rock-salt MgO, complex formed by Ti replacing Mg and the H interstitial, charge +1, C3v symmetry, atom: the defect's H, with 1 Ti, 3 Mg and 3 O as neighbours; DFT-r2SCAN; on-site force constant (stiffest axis, with all other atoms held) 16.4 eV/Å²; on-site force constant (middle axis, with all other atoms held) 7.84 eV/Å²; on-site force constant (softest axis, with all other atoms held) 7.82 eV/Å²; harmonic zero-point energy with H less that with D 90 meV
rhombohedral LaAlO3 (R-3c), Hf on Al's site next to Si on Al's site, charge +2, C1 symmetry, atom: the defect's Si, with 6 O as neighbours; DFT-r2SCAN; on-site force constant (stiffest axis, with all other atoms held) 29.3 eV/Å²; on-site force constant (middle axis, with all other atoms held) 23.8 eV/Å²; on-site force constant (softest axis, with all other atoms held) 23.0 eV/Å²
2H-MoS2 (P63/mmc), F on S's site next to O on S's site, 2H polytype, at the measured lattice, charge +1, C3v symmetry, atom: the defect's F, with 3 Mo and 1 O as neighbours; DFT-r2SCAN; on-site force constant (stiffest axis, with all other atoms held) 12.8 eV/Å²; on-site force constant (middle axis, with all other atoms held) 5.37 eV/Å²; on-site force constant (softest axis, with all other atoms held) 5.28 eV/Å²
cubic CaF2, complex formed by Na replacing Ca and the H interstitial, charge 0, C2v symmetry, atom: the defect's Na, with 1 H and 8 F as neighbours; DFT-r2SCAN; on-site force constant (stiffest axis, with all other atoms held) 5.71 eV/Å²; on-site force constant (middle axis, with all other atoms held) 3.59 eV/Å²; on-site force constant (softest axis, with all other atoms held) 2.08 eV/Å²
Ge-I, complex formed by P at a substitutional site and S at a substitutional site, at the measured lattice, charge +1, C3v symmetry, atom: the defect's S, with 3 Ge as neighbours; DFT-r2SCAN; on-site force constant (stiffest axis, with all other atoms held) 9.21 eV/Å²; on-site force constant (middle axis, with all other atoms held) 9.20 eV/Å²; on-site force constant (softest axis, with all other atoms held) 2.11 eV/Å²
cubic Y2O3 (Ia-3), interstitial O next to interstitial O, charge 0, C1 symmetry, atom: the defect's O with the shorter distance to its nearest O, with 1 O and 3 Y as neighbours; DFT-r2SCAN; on-site force constant (stiffest axis, with all other atoms held) 25.0 eV/Å²; on-site force constant (middle axis, with all other atoms held) 16.0 eV/Å²; on-site force constant (softest axis, with all other atoms held) 4.96 eV/Å²
hexagonal La2O3 (P-3m1), C on La's site, charge +1, at a 4-fold site of O, 4-fold site of O and a 4-fold site of O, C1 symmetry, atom: the defect's C, with 3 O as neighbours; DFT-r2SCAN (remark: the structure may be metastable in r2SCAN); on-site force constant (stiffest axis, with all other atoms held) 61.6 eV/Å²; on-site force constant (middle axis, with all other atoms held) 59.5 eV/Å²; on-site force constant (softest axis, with all other atoms held) 24.8 eV/Å²
diamond cubic Si (Fd-3m), complex formed by Ge at a substitutional site and the Li interstitial, charge +1, C3v symmetry, atom: the defect's Li, with 1 Ge and 9 Si as neighbours; DFT-r2SCAN; on-site force constant (stiffest axis, with all other atoms held) 4.15 eV/Å²; on-site force constant (middle axis, with all other atoms held) 3.97 eV/Å²; on-site force constant (softest axis, with all other atoms held) 3.94 eV/Å²
zinc-blende AsGa (F-43m), complex formed by Be replacing Ga and Sn replacing Ga, charge 0, Cs symmetry, atom: the defect's Be, with 4 As as neighbours; DFT-r2SCAN; on-site force constant (stiffest axis, with all other atoms held) 7.15 eV/Å²; on-site force constant (middle axis, with all other atoms held) 7.06 eV/Å²; on-site force constant (softest axis, with all other atoms held) 6.52 eV/Å²
wurtzite AlN, N self-interstitial, charge -3, Cs symmetry, atom: the defect's N, with 5 Al as neighbours; DFT-r2SCAN; on-site force constant (stiffest axis, with all other atoms held) 33.7 eV/Å²; on-site force constant (middle axis, with all other atoms held) 19.1 eV/Å²; on-site force constant (softest axis, with all other atoms held) 17.3 eV/Å²
α-Al2O3 (R-3c), Si on Al's site next to interstitial O, charge +1, C1 symmetry, atom: the defect's O, with 1 O, 1 Si and 1 Al as neighbours; DFT-r2SCAN; on-site force constant (stiffest axis, with all other atoms held) 50.2 eV/Å²; on-site force constant (middle axis, with all other atoms held) 24.3 eV/Å²; on-site force constant (softest axis, with all other atoms held) 6.24 eV/Å²
CuAu-type In0.5Ga0.5As, complex formed by the Ga vacancy and the H interstitial, In and Ga in alternate (001) planes (the real alloy is mostly random), charge -2, Cs symmetry, atom: the defect's H, with 1 As as neighbours; DFT-r2SCAN; on-site force constant (stiffest axis, with all other atoms held) 17.3 eV/Å²; on-site force constant (middle axis, with all other atoms held) 1.17 eV/Å²; on-site force constant (softest axis, with all other atoms held) 0.90 eV/Å²; harmonic zero-point energy with H less that with D 58 meV